Simulation summary

r2SCAN predicts that NiCN2 (nickel carbodiimide) (space group P6_3/mmc) (lattice fixed to that of PbCN2) has a maximum atom-resolved spin moment of 1.607 Bohr magnetons.